First-principles data

r2SCAN gives the Ba4Mg(CN2)4F2 (001) surface in P2_1/c (top layer N, then C, BaN (out of BaN2) and BaN2, from the bulk band edges) an ionization potential of 4.83 eV.

HSE06 gives the α-boron suboxide (0001) surface (top layer O, then 3 B, from the bulk band edges) an ionization potential of 5.90 eV.

HSE06 gives the Np(P2S6)2 (101) surface in I4_1/a (top layer 2 S, then S and P, from the bulk band edges) an ionization potential of 7.26 eV.

r2SCAN gives the AgMg2AlS4 (110) surface in I-42m (top layer S, then 2 Mg, from the bulk band edges) an ionization potential of 6.22 eV.

HSE06 gives the Mg2TaN3 (131) surface in C2/m (top layer Mg2TaN3, then Mg2TaN3, from the bulk band edges) an ionization potential of 4.90 eV.

HSE06 predicts that the Sc3AlO6 (11-20) surface in R-3 (top layer half a layer of Sc, then O, from the bulk band edges) has an ionization potential of 5.13 eV.

r2SCAN gives the Bi6SeO12 (10-11) surface in R-3 (top layer O, then Se, from the bulk band edges) an ionization potential of 6.17 eV.

r²SCAN+rVV10 gives the MgZnSe2 (102) surface in I-42d (top layer MgZnSe2, then MgZnSe2, from the bulk band edges) an ionization potential of 6.21 eV.